Simulation summary

SnGe5Se5Te [P3m1, No. 156], Ge_Te^{×}, 48-atom supercell by DFT-PBEsol → mean outward shift of the defect site's first shell of neighbours -0.239 Å, largest shift of a host atom 0.302 Å
LaPdAlGaGe [C2] by vdW-DF-C09 (remark: doubtful: it includes the strain energy of another functional's geometry) → energy of mixing from LaPdGa2Ge and LaPdAl2Ge in the Imm2 structure 15.08 meV/atom
VCu5 [P2/m, No. 10] by DFT-PBEsol → volume 12 Å³/atom
TeAsI [C2/m], neutral As vacancy, 36-atom cell by r2SCAN+D3(BJ) → mean outward shift of the defect site's first shell of neighbours -0.121 Å, largest shift of a host atom 0.708 Å
V9W [P21/m], (010) surface, 6.3 Å film by DFT-HSE06 (remark: doubtful: it includes the strain energy of another functional's geometry) → surface energy 2.8 J/m2
ordered Cd0.2Hg0.4Zn0.4S [R3m, No. 160], Al_Cd, 1/4 substitution by MS-PBEl (remark: doubtful: it includes the strain energy of another functional's geometry) → substitution energy -0.7 eV
Zn4SSeTe2 [Pmm2], neutral S vacancy, 32-atom cell, from the pure elements by DFT (LDA) (remark: doubtful: it includes the strain energy of another functional's geometry) → defect formation energy 4.2 eV
Zr4Zn3Al [P4/mmm, No. 123], (110) face, 10.8 Å thick film by DFT (LDA) → work function 4.1 eV
TiMoN2 [P-3m1, No. 164], (10-10) face, 7.4 Å thick film by DFT-r2SCAN → mean distance to the nearest neighbour 2.072 Å, distance between the film's outermost nuclei 6.194 Å, shortest distance between two atoms 1.973 Å
SrInAlTe4, (100) film, about 12 Å thick (on the ordered crystal's own axes), with S for the outermost Te by v2-sregTM → ionization energy 5.6 eV
Hf3Zr3GaBi2 [P-62m, No. 189], V_Zr^{×}, 27-atom supercell by DFT-r2SCAN → density of states within about 0.4 eV of the Fermi level 0.546 states/eV per atom
VCr4Al [F-43m, No. 216], Mn_Cr, 1/16 substitution by DFT-HSE06 → substitution energy 0.6 eV
CaZrIr2 [P4/mmm, No. 123], (110) face, 4.5 Å thick film by DFT-HSE06 (remark: doubtful: it includes the strain energy of another functional's geometry) → surface energy 1.4 J/m2
GaAl2As3 [Pm, No. 6], V_As^{×} (site 1 of 6), 24-atom supercell, referenced to the pure elements by DFT-r2SCAN (remark: doubtful) → defect formation energy 3.8 eV
Rb2Cu2ZrS4 [C2/m], (010) surface, 7.6 Å film by DFT (LDA) → ionization energy 4.4 eV
CuCdAlTe3 [Cm, No. 8], (010) face, 6.5 Å thick film by HISS → ionization energy 5.8 eV
Ni2Se3 [R-3c, No. 167], (10-11) face, 5.0 Å thick film by DFT-PBEsol → density of states within about 0.2 eV of the Fermi level 0.732 states/eV per atom
Ni3Cu2Ga [P-3m1] by DFT-PBEsol → volume 11 Å³/atom
NbMo2Se2Te4 [P3m1], neutral Mo vacancy (site 2 of 2), 36-atom cell, from the pure elements by DFT-HSE06 (remark: doubtful: it includes the strain energy of another functional's geometry) → defect formation energy 3.5 eV
Sn2AsTe [R3m, No. 160] by r2SCAN+rVV10 → density of states within about 0.2 eV of the Fermi level 0.496 states/eV per atom, mean Fermi velocity 5.968 10⁵ m/s
Be2Hf [P6/mmm, No. 191], Ga_Be, 1/24 substitution by DFT-r2SCAN → density of states within about 0.4 eV of the Fermi level 0.492 states/eV per atom
Rb4HfTe4 [I-42m], (110) surface, 10.5 Å film by DFT-PBEsol → surface energy 0.2 J/m2
CaBi2O4 [Fdd2, No. 43], (010) face, 11.9 Å thick film by HISS+SOC → calculated band gap 3.2 eV
Y7Pt2Se2 [Imm2, No. 44] by DFT-PBEsol → density of states within about 0.4 eV of the Fermi level 0.840 states/eV per atom
ordered Ba0.75Sr0.25O [Amm2, No. 38] by optPBE-vdW → mean electron mass 0.44 m_e
BaSrCrO4 [P21/m], (110) surface, 8.0 Å film by DFT-HSE06 → largest spin moment on one atom 1.629 μB
Ti3ZnO [Cmcm, No. 63], V_O^{×}, 30-atom supercell by DFT-r2SCAN → density of states within about 0.4 eV of the Fermi level 0.755 states/eV per atom
ordered Mg0.5Zn0.5MoO4 [P2, No. 3], Ta_Mo (site 1 of 2), 1/4 substitution by DFT-r2SCAN → net spin moment of the cell 1 μB, largest spin moment on one atom 0.128 μB
TiAlN [I-4m2, No. 119], Cr_Ti, 1/10 substitution by DFT (LDA) (remark: doubtful: it includes the strain energy of another functional's geometry) → substitution energy 1.6 eV
ordered Sn0.2Ge0.8 [C2/m, No. 12], Al_Sn, 1/6 substitution by DFT-r2SCAN → density of states within about 0.4 eV of the Fermi level 0.073 states/eV per atom
Zn6Se4TeS [C222, No. 21] by OFR2 → volume 23 Å³/atom
Sc2Co2Si [Immm, No. 71], (100) face, 5.6 Å thick film by HISS → calculated band gap 0.0 eV